Y$_{3}$BiMo$_{4}$N$_{12}$ (C2, no. 5) | PBEsol | mean atomic volume: 14.6 Å3/atom